Simulation summary

Within r²SCAN+rVV10 with HSE06 band edges, the hexagonal BeO(11-20)/cubic BAs(110) heterointerface is found to have a barrier height for holes going from BeO to BAs of -4.47 eV and a barrier height for electrons going from BAs to BeO of 3.37 eV.

the tetragonal Ba2ZnN2(001)/loellingite FeAs2(101) heterointerface was studied in r²SCAN+rVV10 with HSE06 band edges, where its barrier height for holes going from Ba2ZnN2 to FeAs2 equals -0.72 eV and its barrier height for electrons going from FeAs2 to Ba2ZnN2 equals -0.86 eV.

Within r²SCAN+rVV10 with HSE06 band edges, Pnnm FeP2(010) on Immm Na2PtO2(011) is found to have a barrier height for holes going from FeP2 to Na2PtO2 of -0.54 eV and a barrier height for electrons going from Na2PtO2 to FeP2 of -2.11 eV.

the cubic OsSi(110)/cubic AlP(110) heterointerface was studied in r²SCAN+rVV10 with HSE06 band edges, where its barrier height for holes going from OsSi to AlP equals 1.67 eV and its barrier height for electrons going from AlP to OsSi equals 0.20 eV.

the rhombohedral CdCN2(01-12)/trigonal Ge2Sb2Te5(0001) heterointerface was studied in r²SCAN+rVV10 with HSE06 band edges, where its barrier height for holes going from CdCN2 to Ge2Sb2Te5 equals -0.72 eV and its barrier height for electrons going from Ge2Sb2Te5 to CdCN2 equals 2.55 eV.

the tetragonal AlGaAs2(001) [zincblende (100)]/trigonal TiS2(0001) heterointerface was studied in r²SCAN+rVV10 with HSE06 band edges, where its barrier height for holes going from AlGaAs2 to TiS2 equals 0.18 eV and its barrier height for electrons going from TiS2 to AlGaAs2 equals 1.32 eV.

the hexagonal GaS(0001)/monoclinic HgCdO2(100) heterointerface was studied in r²SCAN+rVV10 with HSE06 band edges, where its barrier height for holes going from GaS to HgCdO2 equals 0.24 eV and its barrier height for electrons going from HgCdO2 to GaS equals 0.67 eV.

Within r²SCAN+rVV10 with HSE06 band edges, P42/mnm MgF2(100) on Pnma LaGaO3(100) is found to have a barrier height for holes going from MgF2 to LaGaO3 of -2.41 eV and a barrier height for electrons going from LaGaO3 to MgF2 of 1.72 eV.